DFT results

r2SCAN on r2SCAN+rVV10 geometries run on suspended 6-cation-layer-thick TiO₂ membrane cut parallel to the (101) plane of anatase (I41/amd), p(2×1), clean surfaces, 1 substitutional Zn at Ti sites with 1 O vacancy per 39 Å² cell, dopants in the surface cation layer (remark: the same calculation in r2SCAN+rVV10 missed its lab check) finished: segregation energy from the film's middle (negative if favorable) = -1.044 eV per Zn